Computed values

## Ca3Ag in Pm-3m
PBE results
remark: doubtful
density of states within about 0.4 eV of the Fermi level: 0.959 states/eV per atom

## Ru3IrO8 in R-3, F substituting for O (next to 3 Ru), 1 in 16
r2SCAN+SOC results
density of states within about 0.4 eV of the Fermi level: 0.501 states/eV per atom

## FeCoPtNi in P2/m
LDA results
density of states within about 0.4 eV of the Fermi level: 1.036 states/eV per atom
spin polarisation near the Fermi level: -43.62 %
largest spin moment on one atom: 2.791 μB

## RbC8 in P6/mmm
PBEsol results
remark: doubtful
density of states within about 0.4 eV of the Fermi level: 0.210 states/eV per atom

## ZrN in P6_3/mmc, point defect C_N, 25% C
PBEsol results
density of states within about 0.4 eV of the Fermi level: 0.275 states/eV per atom

## Hf3InN4 in Pm-3m, neutral point defect Vac_Hf, 32-atom cell
WC results
density of states within about 0.4 eV of the Fermi level: 0.188 states/eV per atom

## MnNiP in P-62m
r²SCAN results
density of states within about 0.4 eV of the Fermi level: 0.562 states/eV per atom
largest spin moment on one atom: 2.963 μB

## TiAl in Pmmm, In substituting for Al (next to 7 Al and 5 Ti), 1 in 12
PBEsol results
density of states within about 0.4 eV of the Fermi level: 0.966 states/eV per atom

## CdZn5 in P-6m2, point defect In_Zn (site 3 of 3), 1 in 20
PBEsol results
density of states within about 0.4 eV of the Fermi level: 0.301 states/eV per atom

## RhPd in P-6m2
LDA results
density of states within about 0.4 eV of the Fermi level: 1.963 states/eV per atom

## HfZrVN3 in P3m1, point defect W_Zr, 1 in 4
vdW-DF-cx results
remark: doubtful: the cells may differ in a second way, such as a distortion that only some of them made, so their differences needn't come from the stated change
density of states within about 0.4 eV of the Fermi level: 0.369 states/eV per atom

## Ge3Sn in P-4m2, point defect Al_Ge (next to 4 Ge), 8.33% Al
LDA results
density of states within about 0.4 eV of the Fermi level: 0.205 states/eV per atom